DFT results

[r2SCAN meta-GGA] Ti4VO5 [C2/m, monoclinic]: V/N = 10.6 Å^3/atom
[r²SCAN+U] Ni3TiO5 [P3]: density ρ = 5.74 g/cm^3, signed distance to the hull of all other phases (positive above) = 49 meV/atom
[the RPA on formation and cohesion (on r²SCAN's orbitals)] YCu3O6 [C2/m, monoclinic]: RPA energy of formation ΔEf = -1.30 eV atom⁻¹, RPA atomization energy per atom = 4.18 eV atom⁻¹
[r²SCAN+rVV10] Nb3Rh2As2 [I4/mmm]: V/N = 16.3 Å^3/atom
[r²SCAN+U+rVV10] HfV2O5 [P2_1/c, monoclinic]: ΔHf = -3.01 eV atom⁻¹
[r²SCAN+rVV10] Ca2ZrS4 [Pbam, orthorhombic]: ΔHf = -2.17 eV atom⁻¹
[r2SCAN meta-GGA] NaTiHg [Cmcm] (remark: the magnetic order is undecided): magnetic moment = 0.00 μ_B/atom
[HSE06 hybrid DFT] Sb2TeS2 [R3m, rhombohedral]: calculated direct gap Eg^dir = 0.89 eV
[rev-vdW-DF2] Mo5S12 [C2, monoclinic], spin-paired calculation: density ρ = 2.78 g/cm^3, D(EF) = 0.609 per eV per atom
[r2SCAN meta-GGA] GaNbO2 [Pm, monoclinic]: calculated band gap = 0.00 eV
[r2SCAN meta-GGA] K2SiB6As [R-3m, rhombohedral]: V/N = 15.0 Å^3/atom
[r²SCAN+U+rVV10] Cu2TiO4 [P-1, triclinic]: density ρ = 5.41 g/cm^3, signed distance to the hull of all other phases (positive above) = 35 meV/atom
[r2SCAN meta-GGA] Fe9Si [I4_1/a, tetragonal]: V/N = 11.6 Å^3/atom
[r2SCAN meta-GGA] Fe2NiPt [P4/mmm], (101) surface: E_vac − EF = 4.57 eV
[r²SCANh] Ca3N2 (calcium nitride) [Pn-3m, cubic]: calculated direct gap Eg^dir = 2.23 eV, density ρ = 2.64 g/cm^3, signed distance to the hull of all other phases (positive above) = 426 meV/atom [experiment: Ca3N2 (α, anti-bixbyite, Ia-3): band gap 1.55 eV; Ca3N2 (γ): density 2.63 g/cm³ (X-ray)]
[r2SCAN meta-GGA] LaMnGa [P4/nmm]: largest atomic magnetic moment = 3.99 μB, magnetisation μ0M = 0.00 T, magnitude of the spin polarisation P at the Fermi energy = 0.00 %, energy of the lowest non-ferromagnetic order relative to the ferromagnetic state = -80 meV per magnetic atom